Computed values

Crystal & Symmetry & Case & Theory & Remark & Result \\
\hline
NbMn & Pm-3m & - & r²SCAN & - & density 8.64 g/cm3; cohesive energy of the solid 4.81 eV per atom; density of states at the Fermi energy 0.297 per eV per atom \\
LiBaSr2Sc2GaAs2O5 & Cmme & (151) surface & r²SCAN & - & E$_{surf}$ 0.86 J m-2 \\
tetragonal SnCuOF$_{7}$ & #99 & - & r²SCAN+rVV10 & - & density 3.98 g/cm3; energy relative to the most stable decomposition products 245 meV/atom; cohesive energy of the solid 3.44 eV per atom \\
(10$\bar{1}$1) trigonal AlTiSi$_{2}$C$_{3}$N surface & #156 & - & r²SCAN & may be polar & E$_{surf}$ 2.29 J m-2 \\
cubic Rh$_{3}$FeSc$_{4}$ & #229 & - & r²SCAN & - & calculated band gap 0.00 eV \\
trigonal Cr$_{2}$CoCuTe$_{6}$ & #156 & - & r²SCAN & - & atomic volume 25.0 Å³ per atom \\
AcAs & Pm-3m & - & r²SCAN+rVV10 & the crystal is unstable & reaction energy for release of solid As 2.82 eV per As atom \\
tetragonal Ga$_{2}$Rh$_{4}$P & #123 & - & r²SCAN & - & net magnetization 0.00 Bohr magnetons per atom \\
monoclinic V$_{2}$Ba$_{3}$O$_{7}$ & #14 & - & r²SCAN & - & B$_{0}$ 59 GPa \\
orthorhombic HgNaAs & #62 & - & r²SCAN+rVV10 & - & density 7.29 g/cm3; energy relative to the most stable decomposition products 14 meV/atom; cohesive energy of the solid 1.97 eV per atom; density of states at the Fermi energy 0.05 per eV per atom \\
(100) cubic Ni$_{2}$Ce surface & #227 & nonmagnetic calculation & r²SCAN & - & WF 3.06 eV \\
triclinic Bi$_{2}$SiS$_{5}$ & #2 & - & r²SCAN+rVV10 & - & calculated direct gap E$_{g}$^dir 1.79 eV \\